First-principles data

monoclinic InGaAlP₃ (space group Cm, no. 8) was studied in DFT (PBEsol), where its a-axis length equals 13.11 Å, its b lattice parameter equals 3.949 Å, its lattice parameter c equals 5.596 Å, its mass density equals 3.860 g/cc, its mean NN distance equals 2.385 Å and its lattice parameter β (conventional cell) equals 115.2 °.
An atomically thin sheet of SrBi₂O₄ was studied in DFT (PBE), where its a-axis length equals 4.372 Å, its b lattice parameter equals 6.527 Å, its mean NN distance equals 2.149 Å, its separation of the outermost nuclei along the surface normal equals 6.483 Å, its shortest Bi nearest-neighbour distance equals 2.043 Å and its maximum distance from Bi to its first-shell neighbors equals 2.296 Å.
Within r2SCAN meta-GGA, monoclinic SnGe₃S₄ (space group C2/m, no. 12) ((001)-plane biaxial strain: -3%) is found to have an a-axis length of 12.49 Å, a b lattice parameter of 3.768 Å, a lattice parameter c of 7.077 Å, a mass density of 4.735 g/cc, a mean NN distance of 2.577 Å and a shortest Ge nearest-neighbour distance of 2.488 Å.
trigonal Ba₃CoV₂O₉ (space group P3̄m1, no. 164) was studied in PBE+U, where its a-axis length equals 5.667 Å and its lattice parameter c equals 6.968 Å.
hexagonal Ge2Sb2Te5 (space group P-3m1) (at 3 GPa) was studied in rev-vdW-DF2, where its a-axis length equals 4.201 Å, its lattice parameter c equals 16.64 Å, its mass density equals 6.701 g/cc, its mean NN distance equals 2.957 Å, its shortest Te nearest-neighbour distance equals 2.930 Å and its maximum distance from Te to its first-shell neighbors equals 3.141 Å. Measurements on Ge2Sb2Te5 (trigonal, P-3m1) at ambient pressure find a = 4.225 Å and a density of 6.35 g/cm³ (single crystal, X-ray density).
rhombohedral Ge₂Si₂C (space group R3m, no. 160) ((0001)-plane biaxial strain: -3%) was studied in DFT (PBEsol), where its a-axis length equals 3.489 Å, its lattice parameter c equals 46.16 Å, its mass density equals 4.371 g/cc, its mean NN distance equals 2.101 Å, its shortest Si nearest-neighbour distance equals 1.895 Å and its maximum distance from Si to its first-shell neighbors equals 2.338 Å.
Within DFT (PBEsol), monoclinic In₂Ga₃As₅ (space group C2, no. 5) (under uniaxial strain of -2.4% in the [100] direction) is found to have an a-axis length of 12.68 Å, a b lattice parameter of 5.895 Å, a lattice parameter c of 9.057 Å, a mass density of 5.508 g/cc, a mean NN distance of 2.481 Å and a shortest Ga nearest-neighbour distance of 2.444 Å.
Within DFT (PBEsol), tetragonal GST124 (GeSb₂Te₄) (space group I4̄m2, no. 119) (P = 0.5 GPa) is found to have an a-axis length of 5.998 Å, a lattice parameter c of 11.82 Å, a mass density of 6.452 g/cc, a mean NN distance of 2.957 Å, a shortest Sb nearest-neighbour distance of 3.000 Å and a maximum distance from Sb to its first-shell neighbors of 3.041 Å. Measurements on GeSb2Te4 (stable, layered, R-3m) at ambient pressure find a density of 6.467 g/cm³ (calculated from lattice parameters).